Q: What does PBEsol give for the (0001) surface of hexagonal Gd2O3 (P-3m1) (5.8 Å film)?
A: The ionization potential is 5.86 eV.

Q: What does PBEsol give for the (001) surface of HT-clinoenstatite MgSiO3 (7.4 Å slab)?
A: The ionization potential is 5.93 eV.

Task: estimate the HSE06@PBE result for the (001) surface of scheelite-type CaSeO4 (11.6 Å slab).
Answer: ionization potential 8.97 eV

Task: estimate the HSE06 result for the (100) surface of LaCuOSe (No. 129) (4.0 Å slab).
Answer: ionization potential 4.56 eV

Q: What does WC give for the (010) surface of GeSi2N4 (No. 11) (7.5 Å slab)?
A: The ionization potential is 5.86 eV.

Task: estimate the r2SCAN result for an atomically thin sheet of PbO.
Answer: ionization potential 4.75 eV

Task: estimate the r2SCAN result for the (11-20) surface of delafossite AgGaO2 (No. 166) (7.5 Å slab).
Answer: ionization potential 5.34 eV

Task: estimate the WC result for the (010) surface of Ge2BiSbTe5 (Cm) (6.1 Å film).
Answer: ionization potential 4.55 eV

Q: What does HSE06 give for V_S^{×} (4-fold site) in a sheet of TiS3 (cell size N_atoms = 32) (remark: doubtful)?
A: The ionization potential is 5.00 eV.

Q: What does PBE give for the (110) surface of antifluorite Na2Se (4.8 Å slab)?
A: The ionization potential is 4.37 eV.

Q: What does revPBE give for the (001) surface of NaBiO2 (No. 15) (7.2 Å slab)?
A: The ionization potential is 3.96 eV.

Q: What does PBEsol give for the (10-10) surface of wurtzite ZnSe (10.5 Å slab)?
A: The ionization potential is 5.76 eV.
As measured, ZnSe (F-43m) has an ionisation energy of 6.82 eV (vacuum-cleaved surface).

Task: estimate the PW91 result for the (100) surface of InGa2N3 (Cmc21) (9.9 Å film).
Answer: ionization potential 6.19 eV

Q: What does PBE+D3(BJ) give for an atomically thin sheet of HAlO2 (No. 36) (2-layer slab)?
A: The ionization potential is 5.72 eV.

Task: estimate the HSE06@PBE result for the (11-20) surface of YAlO3 (No. 167) (10.6 Å slab).
Answer: ionization potential 7.74 eV

Task: estimate the LDA result for an atomically thin sheet of SnGeBi4Te8 (No. 12) (2-layer slab).
Answer: ionization potential 5.13 eV

Task: estimate the PBE result for the (11-20) surface of InGaNAs (No. 160) (7.6 Å slab).
Answer: ionization potential 5.03 eV

Q: What does PBE give for the (10-10) surface of PbSn2SSe2 (No. 164) (10.9 Å slab)?
A: The ionization potential is 4.62 eV.

Q: What does HSE06@PBE give for the (11-20) surface of InGaAlAs3 (No. 156) (8.2 Å slab)?
A: The ionization potential is 5.45 eV.

Task: estimate the PBE result for the (100) surface of matlockite-type BaFCl (P4/nmm) (10.9 Å film).
Answer: ionization potential 6.01 eV

Task: estimate the PBEsol result for the (10-10) surface of hexagonal diamond (C) (slab thickness 4.3 Å, H-passivated).
Answer: ionization potential 3.56 eV

Q: What does vdW-DF2 give for the (0001) surface of ilmenite CdSnO3 (R-3) (5.0 Å film)?
A: The ionization potential is 6.29 eV.

Task: estimate the PBE result for the (100) surface of α-cristobalite SiO2 (P41212) (5.1 Å film).
Answer: ionization potential 8.51 eV
Measurements on SiO2 (amorphous) find an ionisation energy of 9.4 eV.

Q: What does PBE+D3(BJ) give for the (100) surface of rutile GeO2 (P42/mnm) (11.2 Å film)?
A: The ionization potential is 8.32 eV.